Computed values

[DFT (r2SCAN)] W_Sc substitutional defect at the Σ3 (112)/[1-10] symmetric tilt GB in L1₂ Al3Sc, 0.61 solute atoms per nm²: nearest-neighbor W-Al distance (shortest) = 2.67 Å, net atomic charge of the W solute from Bader analysis = -3.67 e, normal expansion relative to the clean grain boundary = -0.05 Å